First-principles data

## pristine Ru(0001), ordered monolayer of the thiol C12H26S (R-SH → RS* + ½ H2, R = dodecyl), grafting density 3.97 molecules/nm², 1 per simulation cell
r2SCAN+rVV10 on rev-vdW-DF2 geometries results
remark: this kind of calculation missed its lab check; such changes were mostly too negative
work function change upon coating: -1.52 eV

## bare (100) face of TiN, F atom (bonded to C) of intact adsorbed CF3COOH, coverage = 0.86/nm2
PBEsol ΔSCF on r2SCAN+rVV10 geometries results
remark: its lab check passed, but had no case like this; at best metastable, as a reacted form is lower; the hole is probably overscreened in this small cell
Fermi-referenced F 1s XPS binding energy calibrated to a single measured peak: 689.39 eV

## the gas-phase dissociation GaH(NEtMe) → GaH + NEtMe
B2GP-PLYP-D3(BJ)//ωB97X-D3(BJ) results
remark: not checked against measurements
bond strength (BDE, 0 K): 1.71 eV

## clean Si(001)-2×1, strained by +1.5% in its plane, reaction In (second layer) + Si (top layer) → In (top layer) + Si (second layer) (direct exchange between the top two layers; the two bonded atoms swap places directly, with no adatom or vacancy to help), 2.44 nm² cell
transition-state theory on rev-vdW-DF2//r2SCAN+rVV10 results
remark: not checked against measurements
common logarithm of the reaction rate constant over the barrier (s⁻¹) at T = 400 °C: 6.3
common logarithm of the reaction rate constant over the barrier (s⁻¹) at T = 600 °C: 7.9
common logarithm of the reaction rate constant over the barrier (s⁻¹) at T = 800 °C: 8.9
common logarithm of the reaction rate constant over the barrier (s⁻¹) at T = 1000 °C: 9.6

## perovskite-type CaTiO3 co-doped on the Ti sublattice with 1 Mg and 2 Ta per 8 formula units, most stable arrangement identified, P1 cell fully relaxed at 0 GPa
PBEsol results
remark: not checked against measurements
lowest zone-center optical phonon frequency of the 40-atom cell without LO-TO splitting: 74 cm⁻¹
frequency of the hardest optical Γ mode in the 40-atom cell with no LO-TO correction: 825 cm⁻¹

## Ir (space group Fm-3m), Cl trapped at a vacancy
PBEsol on rescaled r2SCAN geometries results
remark: not checked against measurements; the small cell strains the interstitial, raising its energy
common logarithm of the vacancy content per matrix atom that puts half of the Cl in Cl–vacancy complexes at 100 °C: -82.4
common logarithm of the vacancy content per matrix atom that puts half of the Cl in Cl–vacancy complexes at 400 °C: -46.4
common logarithm of the vacancy content per matrix atom that puts half of the Cl in Cl–vacancy complexes at 800 °C: -29.8

## a-In–Ga–Zn–O with cation ratio In:Ga:Zn = 3:1:1, Ga atom (with a share of the trapped electrons; neighbours O at 1.78, 1.92 and 2.02 Å; nearest metal Ga at 2.34 Å; 3.4 Å from the defect) at interstitial H (charge -1; as a hydroxyl; nearest metals Ga at 2.5 Å, In at 2.7 Å, In at 3.0 Å, In at 3.0 Å and In at 3.3 Å)
HSE06 ΔSCF on r2SCAN geometries results
remark: not checked against measurements; a learned potential made the glass; it may ionize in a larger cell; metals trap two of the electrons, and in HSE06 such forms are almost never as stable as charge +1; includes a lasting rearrangement of the glass; without the cell's charged background, about 0.2 eV higher per unit of positive charge
EB(Ga 2p) − ⟨EB(Ga 2p, defect-free film)⟩: -0.98 eV

## bare Mo(110), reaction MoCl5 → MoCl4* + Cl* at a full inhibitor layer of benzenethiol (bound by PhSH → C6H5* + S* + ½ H2; 2.0 per nm²), less one molecule per cell,, 1.54 nm² cell
optB88-vdW//r2SCAN+rVV10 results
remark: not checked against measurements; from a constrained structure, not a true saddle
ΔE‡ relative to the separated reactants: -6.20 eV

## rupture of the silicon–oxygen bond of the low-k organosilicate model compound Si(CH3)3-OSiH3 by the NH2O⁻ anion in an aqueous medium, 1 M etchant, 3 more waters treated explicitly, associative channel
ωB97M-V/C-PCM//B3LYP-D4 results
remark: this method missed its lab check
ΔGRC relative to isolated reactants (T = 25 °C): 37.9 kJ/mol
ΔG‡(TS1) vs. separated reactants (Si–O formation, 25 °C): 48.1 kJ/mol
free energy of the adduct intermediate relative to the isolated reactants at 25 °C: 42.0 kJ/mol
ΔG of TS2 vs. separated reactants (Si–O cleavage, 25 °C): 53.2 kJ/mol
Gibbs free energy of the product complex relative to the separated reactants at 25 °C: 9.6 kJ/mol

## the reaction SiCl3N(CH3)2* → SiCl2N(CH3)2* + Cl* on Si-terminated TaSi2(10-12)
optB88-vdW//rev-vdW-DF2 results
remark: not checked against measurements
ΔE_rxn (species adsorbed separately): -1.28 eV

## α-Al2O3 (space group R-3c), substitutional iron impurity at the aluminum site, spin magnetic moments of 5 and 4 μB in charge states 0 and -1, respectively
r2SCAN results
remark: such values missed their lab check
relaxation energy in charge state 0, from the equilibrium geometry of charge state -1: 1.07 eV
Huang–Rhys factor S for relaxation in charge state 0 from the geometry of charge state -1: 13
energy of the effective phonon mode at charge 0, 1D configuration coordinate for the 0/-1 transition: 75 meV
relaxation energy in charge state -1, from the equilibrium geometry of charge state 0: 1.07 eV
Huang–Rhys factor S for relaxation in charge state -1 from the geometry of charge state 0: 13
energy of the effective phonon mode at charge -1, 1D configuration coordinate for the 0/-1 transition: 74 meV

## ordered Hf0.5Zr0.5O2 (space group Pc), defect pair of a substitutional fluorine impurity at the oxygen site and interstitial hydrogen, polar orthorhombic phase, Hf and Zr in alternate (001) planes, charge -2, at a 3-fold site of O, C1 symmetry, local vibrational mode: the 2nd highest of 3
HSE06 at r2SCAN's lattice results
ω_harm (96-site cell, 1 k-point): 1306 cm⁻¹